Computed values

Crystal, Symmetry, lab value, Method, ε_s
rocksalt potassium fluoride, -, "static permittivity = 5.5 (NaCl type, infrared reflectivity oscillator fit)", DFT-PBEsol, 6.2
Li2SO4·H2O, #4, "static permittivity = 6.5 (298 K, component eps33)", BLYP, 5.1